Q: What does transition-state theory on rev-vdW-DF2//r2SCAN+rVV10 give for dicarbonyl(methylcyclopentadienyl)(nitrosyl)molybdenum adsorbed on a full inhibitor layer of acetylacetone (enol) (bound by Hacac + OH* → C5H7O2* + H2O; 3.6 per nm²), less one molecule per cell, on amorphous Al2O3 with 7.2 OH per nm² (1.11 nm² cell, gas at 10 Pa) (remark: not checked against measurements; one patch of a glass that a learned potential made; the slab has a lower form; with estimated vibrations)?
A: The log10 of the equilibrium fractional coverage by the intact molecule, ignoring reactions (250 °C) is -9.2.

Task: estimate the PBE0-D3(BJ)//ωB97X-D3(BJ) result for the gas-phase dissociative electron attachment e⁻ + nPrNH2 → CH3CH2CH2NH + H⁻ (parent molecule: propylamine) (remark: not checked against measurements).
Answer: thermochemical threshold energy at 0 K 3.46 eV

Q: What does ωB97X-D3(BJ) give for the pre-reaction complex of the gas-phase silylation RhCl(CO)2 + SiH2Cl2 → Rh(SiHCl2)(CO)2 + HCl (multiplicity = 1)?
A: The entropy at 298 K and 1 bar relative to the separated reactants is -168.2 J/(mol K), the Rh-H distance (additional bond between the two reactants) is 1.61 Å, the Rh-H Mayer bond order (additional bond between the two reactants) is 0.62, the Cl-Si distance (additional bond between the two reactants) is 2.92 Å, the Cl-Si Mayer bond order (additional bond between the two reactants) is 0.13 and the total Hirshfeld charge on the first reactant's atoms is 0.09 e.

Task: estimate the r2SCAN result for the O_{i}-O_{i} complex in 4H-silicon carbide (4H polytype, charge -2, atom: O with 1 C at 1.44 Å and 2 Si at 1.63 to 2.09 Å, part of the defect).
Answer: Bader charge of O (ground state) -1.44 e

Q: What does rev-vdW-DF2 give for the dissociation of adsorbed cyclo[CH(SiI2)CHCHCHCH] into adsorbed Cp and SiI2 on the Ni-terminated (100) surface of δ-Ni2Si (lattice parameters b < a < c) (remark: not checked against measurements; a bond is so stretched that an adsorbate may be little more than its pieces)?
A: The reaction energy (each species adsorbed separately) is 0.04 eV.

Q: What does r2SCAN+rVV10//rev-vdW-DF2 give for surface scission of the Al–N(CH3)3 bond, Al(N(CH3)3)* → Al* + N(CH3)3*, on RhAl(110) with mixed Al/Rh termination (remark: this method puts whole depositions too far uphill)?
A: The reaction energy (each species adsorbed separately) is 0.62 eV.

Task: estimate the RPBE//rev-vdW-DF2 result for the elementary step Ti(HBr)(NH)Br* → Ti(NH)Br* + HBr* on TiN(100) with mixed N/Ti termination (remark: freeing the products takes more than this barrier; a reactant or product has no intact minimum).
Answer: activation barrier from the adsorbed reactant 0.13 eV

Task: estimate the PBEsol ΔSCF on HSE06 geometries result for an O atom (bonded to 2 Hf at 2.13 to 2.22 Å and 2 Zr at 2.20 to 2.26 Å; 4.9 Å from the defect's centre; 2.4 Å into the orthorhombic Hf0.5Zr0.5O2 from the interface) at an O vacancy (charge 0; 2.1 Å into the amorphous SiO2 from the interface) in a stack of orthorhombic Hf0.5Zr0.5O2(100) on amorphous SiO2 (remark: atoms' shifts narrowly missed their lab check; one small model of the interface; the alloy is an ordered stand-in).
Answer: core-level O 1s binding-energy shift (relative to the mean line inside the orthorhombic Hf0.5Zr0.5O2 without the defect) 0.25 eV, initial-state part of the O 1s shift (relative to the mean line inside the orthorhombic Hf0.5Zr0.5O2 without the defect) 0.19 eV and final-state (screening) part of the O 1s shift (relative to the mean line inside the orthorhombic Hf0.5Zr0.5O2 without the defect) 0.06 eV

Task: estimate the ωB97M-V/SMD//B3LYP-D4 result for the aqueous reaction in which H2SO4 breaks the Sn-O bond of the Sn(CH3)(OH)2-OSn(OH)2CH3 cluster (a model for a tin-oxo metal oxide resist) (microsolvated by 3 additional H2O, c(preassociated etchant) = 1 mol/L, entering ligand first adds to the metal center) (remark: this method missed its lab check; includes the metal's uptake of water; the metal may hold too few waters; forms with a further bridge, which can be much lower, were left out).
Answer: electronic energy of the reactant complex relative to the separated reactants -135.0 kJ/mol, electronic energy of the first transition state relative to the separated reactants (Sn-O forms) -129.0 kJ/mol, electronic energy of the intermediate relative to the separated reactants (with the bond whole and a new group other than water on the metal) -166.5 kJ/mol, electronic energy of the second transition state relative to the separated reactants (Sn-O breaks) -134.7 kJ/mol and electronic energy of the product complex relative to the separated reactants -134.2 kJ/mol

Q: What does PBEsol give for Mo substituting for Si at the coincidence interface of tetragonal MoSi2(110) with N-terminated wurtzite AlN(000-1) (one antisite atom per 0.71 nm², matched at 4:9 surface cells, rotated by 0.1°, AlN strained by -2.8% and -3.1%) (remark: not checked against measurements; an idealized interface, with no sites tried inside the AlN)?
A: The segregation energy from a substitutional site in bulk MoSi2 (negative if bound) (most stable site) is -3.55 eV.

Q: What does LDA give for a bilayer of α-In2Se3-type In2S3 (fourfold side up) on α-In2Se3-type In2S3 (fourfold side down) sliding from AbBcA BaCcB to AbBcA CbAaC stacking (stacking listed bottom to top, anions in uppercase) (remark: not checked against measurements; a layer's own planes slip at some shifts, so it may keep its form only by symmetry)?
A: The lattice constant (fixed at the lone layer's) is 3.824 Å, the change in the electrostatic potential step (vacuum above minus below) is -35.2 mV, the switchable 2D polarization (half the magnitude of the change in the vertical dipole per area) is 0.156 pC/m and the peak interlayer shear stress is 404 MPa.

Task: estimate the transition-state theory on r2SCAN+rVV10 result for (cyclopentadienyl)tris(dimethylamido)hafnium adsorbed on a full inhibitor layer of 3-hexyne (bound by hexyne → C6H9* + ½ H2; 2.7 per nm²), less one molecule per cell, on bare (111) face of copper (10 Pa gas pressure, 1.48 nm² cell) (remark: not checked against measurements; with estimated vibrations).
Answer: log10 of the equilibrium fractional coverage by the intact molecule, ignoring reactions (250 °C) -6.5

Q: What does RPBE give for Mn substituting for Cu at the coincidence interface of Al-terminated θ-CuAl2(001) with O-terminated α-quartz SiO2(0001) (one solute atom per 1.08 nm², matched at 3:5 surface cells, rotated by 15°, SiO2 strained by 3.5% and -0.4%) (remark: the same calculation in r2SCAN missed its lab check; an idealized interface, with no sites tried inside the SiO2; the partner has distorted; the conductor would break within itself first; the fracture surfaces are metastable; the bare oxygen-rich face may have a lower form)?
A: The Rice-Wang change in the work of separation per solute atom (negative if embrittling) (solute on the CuAl2 fracture surface) is 0.19 eV.

Q: What does PBEsol on HSE06 geometries give for the model's only Zn atom bonded to six O in the amorphous InGaZn4O7 in a stack of amorphous Al2O3/amorphous InGaZn4O7 heterostructure (remark: atoms' shifts narrowly missed their lab check; one small model of the interface)?
A: The initial-state Zn 2p binding-energy shift (relative to the mean line inside the amorphous InGaZn4O7) is -0.72 eV.

Q: What does r2SCAN give for a Zn atom (bonded to 4 O; 3.79 Å from the defect) at interstitial H (charge +1; as a hydroxyl; nearest metals Zn at 2.2 Å, Ga at 2.4 Å, Zn at 2.6 Å, Zn at 2.7 Å and In at 2.7 Å) in non-crystalline InGaZnO4 formed by cooling at 270 kelvin per picosecond (remark: such values missed their lab check; a learned potential made the glass)?
A: The quadrupole coupling C_Q of ⁶⁷Zn is 21.4 MHz and the field-gradient asymmetry η is 0.12.

Q: What does CCSD(T)//ωB97X-D3(BJ) give for the gas-phase dissociative electron attachment e⁻ + B(SiCl3)Cl2 → BCl2⁻ + SiCl3 (remark: not checked against measurements)?
A: The thermochemical threshold energy at 0 K is 2.34 eV.

Q: What does HSE06 on r2SCAN+rVV10 geometries give for Y-doped m-Hf0.5Zr0.5O2 (P21/c), 6.25 cat% Y, with 1.56% compensating O vacancies (lattice-matched to the polar phase's (111) plane under 0% biaxial strain, own minimum-energy orientation, cation disorder from a single Hf15Zr15Y2O63 SQS) (remark: not checked against measurements; the monoclinic phase is strongly distorted)?
A: The computed band gap (counting any defect levels) is 5.4 eV.

Task: estimate the r2SCAN result for one Cl atom replacing one O atom in amorphous In-Ga oxide (In:Ga atomic ratio 2:1) (where the removed O had bonds to Ga (1.85 and 2.23 Å) and In (2.17 and 2.18 Å)) (remark: a learned potential made the glass; not checked against measurements; one site in one model).
Answer: reaction energy of filling the O vacancy (negative if favourable) (from ½Cl2, charge 0 when empty and +1 when filled, Fermi level at the conduction band minimum) -2.10 eV and reaction energy of filling the O vacancy (negative if favourable) (from ½Cl2, charge +2 when empty and +1 when filled, Fermi level at the conduction band minimum) -1.04 eV

Q: What does r2SCAN+rVV10 give for polar orthorhombic (Pca21) ZrO2 with Ca on 3.12% of the cation sites and compensating vacancies on 1.56% of the O sites (zero external stress, random alloy modelled by one Zr31CaO63 SQS)?
A: The mean static permittivity (at fixed strain) is 25.1, the static permittivity along the long axis a (at fixed strain) is 21.3, the static permittivity along b (at fixed strain) is 26.2 and the static permittivity along the polar axis c (at fixed strain) is 27.7.

Task: estimate the PBEsol result for Pca2_1 ZrO2 with 12.5 cat.% Al filling consecutive cation layers one by one along the a axis and compensating V_O on 3.12% of O sites (unstrained Zr28Al4O62 supercell) (remark: not checked against measurements; the polar phase is strongly distorted).
Answer: mean optical permittivity 5.24

Q: What does r2SCAN+rVV10 give for a free-standing (101) film of 8 cation layers cut from polar orthorhombic (Pca21) HfO2 (polar axis c, with 1 HF taken up on each face per 36 Å² cell) (remark: not checked against measurements)?
A: The effective coordination number in cation layer 1 (counted from the polarization's positive face) is 5.8, the effective coordination number in cation layer 2 (counted from the polarization's positive face) is 6.4, the effective coordination number in cation layer 3 (counted from the polarization's positive face) is 6.7, the effective coordination number in cation layer 4 (counted from the polarization's positive face) is 6.5, the effective coordination number in cation layer 5 (counted from the polarization's positive face) is 6.4 and the effective coordination number in cation layer 6 (counted from the polarization's positive face) is 6.5.

Task: estimate the ωB97M-V/C-PCM//B3LYP-D4 result for the aqueous cleavage of the Ga-O bond of Ga(OH)2(H2O)-OSn(OH)3 (a cluster model of an oxide of In, Ga, Zn or Sn, such as IGZO or ITO) by water (hydrolytic cleavage in neat water with 3 additional explicit waters) (remark: this method missed its lab check; the metal has fewer neighbors than in many solids, so may react far more easily than its film; the metal may hold too few waters; ωB97M-V's barriers on metals are below measured ones; forms with a further bridge, which can be much lower, were left out).
Answer: Gibbs energy barrier at 25 °C (largest rise from the reactants or any minimum reached first) 28.6 kJ/mol and log10 of the Eyring rate per bond in s⁻¹ (25 °C, in pure water) 7.8

Task: estimate the HSE06-D3(BJ)//r2SCAN+rVV10 result for the reaction O-H* + Ru(EtCp)(dmpd) → O-Ru(EtCp)* + Hdmpd (Ru(EtCp)(dmpd) = (2,4-dimethylpentadienyl)(ethylcyclopentadienyl)ruthenium) at a full inhibitor layer of (dimethylamino)trimethylsilane (bound by SiMe3(NMe2) + H* → SiC3H9* + C2H7N; 2.8 per nm²), less one molecule per cell, on amorphous SiO2 with 4.1×10¹⁴ OH/cm² (1.45 nm² surface unit cell) (remark: not checked against measurements; one patch of a glass that a learned potential made; the slab has a lower form; the top may be a constrained point on the way into the layer).
Answer: transition-state energy (relative to the separated reactants) 1.15 eV and shift of the transition-state energy by the inhibitor (inhibited less uninhibited surface, each at its best site) 1.71 eV

Q: What does scalar-relativistic MP2 give for a pair of neutral Mg and Tl atoms in vacuum (lowest state found, E(AB) − E(A) − E(B)) (remark: not checked against measurements; lacks spin-orbit coupling, which matters here)?
A: The interaction energy (2.6 Å apart) is -0.046 eV and the interaction energy (2.8 Å apart) is -0.053 eV.

Q: What does HSE06 give for interstitial O near the interface of amorphous Al2O3 on amorphous InGa3Zn2O8 (2.9 Å into the amorphous Al2O3 from interface 2, bonded to 4 Al at charge +2, bonded to 3 Al at charge -2) (remark: one site in one model)?
A: The net spin moment (charge state -1) is 1 μB, the length of the O atom's shortest bond, to Al (charge state -1) is 1.762 Å, the intrinsic atomic orbital (IAO) charge of the O atom (charge state -1) is -0.62 e and the largest Hirshfeld spin of one atom, on O (charge state -1) is 0.58 μB.

Task: estimate the rev-vdW-DF2//r2SCAN+rVV10 result for the reaction [CH3O3S]* + Ru(EtCp)2 → EtCp* + [CH3O3S]Ru(EtCp) (Ru(EtCp)2 = bis(ethylcyclopentadienyl)ruthenium) at a full inhibitor layer of methanesulfonic acid (bound by MeSO3H + NH2* → CH3SO3* + NH3; 3.4 per nm²) on amorphous Si3N4, surface groups: 4.3 NH2/nm² + 4.3 NH/nm² (1.16 nm² surface unit cell) (remark: not checked against measurements; from a constrained structure, not a true saddle; its edge-sharing tetrahedra may be unusually reactive; one patch of a glass that a learned potential made; the slab has a lower form).
Answer: transition-state energy (relative to the separated reactants) 5.26 eV and activation barrier (from the adsorbed state) 5.94 eV

Q: What does r2SCAN give for a Ti_{Zr} center in ferroelectric orthorhombic zirconium oxide?
A: The distance from the Ti atom to its nearest neighbour, O (charge -1) is 2.00 Å, the displacement of the Ti atom from the lattice site (charge -1) is 0.08 Å, the distance from the Ti atom to its nearest neighbour, O (charge -2) is 2.13 Å and the displacement of the Ti atom from the lattice site (charge -2) is 0.09 Å.

Q: What does LAK with a full core hole on r2SCAN geometries give for an O atom (neighbours In at 2.10 Å (which has 5 O), In at 2.15 Å (6 O), In at 2.19 Å (5 O), In at 2.32 Å (6 O)) in amorphous In-Ga-Zn oxide (In:Ga:Zn = 10:1:1) (defect-free, quenched sample 2, 1 eV broadening, energy scale calibrated to ZnO's measured peak) (remark: such values missed their lab check; a learned potential made the glass)?
A: The onset of the O K-edge absorption (where the cross-section reaches 0.25 Mb) is 531.80 eV, the centroid of the O K-edge absorption (over 528 to 548 eV) is 538.42 eV, the peak energy of the O K-edge absorption (1st of 3 peaks) is 533.6 eV, the peak energy of the O K-edge absorption (2nd of 3 peaks) is 537.1 eV and the peak energy of the O K-edge absorption (3rd of 3 peaks) is 541.5 eV.

Q: What does TASK on r2SCAN geometries give for heavily thallium-doped β-Ga2O3 (C2/m) with dopants occupying 4.17% of the gallium sites (1.6×10²¹ atoms/cm³) (neutral impurity under periodic boundary conditions, site surrounded by 6 O, site-symmetry group m (Cs), cell held at the undoped r2SCAN lattice, without spin-orbit coupling) (remark: not checked against measurements)?
A: The shift of the valence band edge on doping (aligned at the host's cores) is 0.003 eV, the spectral weight kept by the valence band edge is 82 %, the share of the valence band edge on Tl is 2.7 %, the shift of the conduction band edge on doping (aligned at the host's cores) is -0.273 eV, the spectral weight kept by the conduction band edge is 91 % and the share of the conduction band edge on Tl is 16 %.

Task: estimate the r2SCAN on HSE06 geometries result for the C_{Si}-Co_{i} complex in diamond cubic silicon (charge 0, spin 1/2, about C2v symmetry, nucleus: Si with 4 Si at 2.33 to 2.40 Å and 1 Co at 2.34 Å, 2.34 Å from the atom with the most spin, mean of 2 alike) (remark: the isotropic part lacks core polarization).
Answer: isotropic ²⁹Si hyperfine coupling a -11.7 MHz and axial ²⁹Si hyperfine coupling b (A∥ = a + 2b) -5.00 MHz

Q: What does scalar-relativistic r2SCAN give for an isolated pair of neutral Sr and Re atoms (lowest electronic state found, spin-unrestricted)?
A: The expectation value of S² (0.8 Å apart) is 0.75, the expectation value of S² (0.9 Å apart) is 0.75, the expectation value of S² (1 Å apart) is 0.75, the expectation value of S² (1.1 Å apart) is 0.75, the expectation value of S² (1.2 Å apart) is 0.75 and the expectation value of S² (1.3 Å apart) is 0.76.

Q: What does ωB97M-V//ωB97X-D3(BJ) give for the exchange reaction GeCl4(g) + Al(CH3)3(g) → GeCl3CH3(g) + Al(CH3)2Cl(g) (remark: not checked against measurements)?
A: The activation enthalpy at 298 K (from separated reactants, singlet path) is 45.4 kJ/mol.